Calculated properties

| Formula | Space group | Functional | Volume per atom [Å3/atom] |
|---|---|---|---|
| Zn<sub>2</sub>P | #225 | DFT-r2SCAN | 17.1 |